Calculated properties

[DFT-r2SCAN] GaScO3 (C2/m): surface energy of the most stable facet and termination = 0.68 J m-2